First-principles data

r2SCAN meta-GGA predicts that substitutional sulfur on the carbon site (S_C) (site 2 of 3) in Zr₄Ta₂C₅ (zirconium tantalum carbide) in C2/m (1 in 15) has a lattice constant a of 5.767 Å, a lattice constant b of 9.809 Å, a lattice constant c of 5.721 Å, a mean distance from the doped site to its 6 nearest neighbours of 2.464 Å and a change in volume per atom of 2.193 %.